* dravite (NaMg3Al6Si6O18(BO3)3(OH)4): DFT-r2SCAN energy offset between the first and second valence bands 0.15 eV
* wurtzite-stannite Cu2MgSiSe4: DFT-r2SCAN energy offset between the first and second valence bands 0.11 eV
* Na2AgBr2Cl (I4/mmm): r²SCAN+rVV10 energy offset between the first and second valence bands 0.00 eV
* K3AlP2 (P-1): r²SCAN+rVV10 energy offset between the first and second valence bands 0.06 eV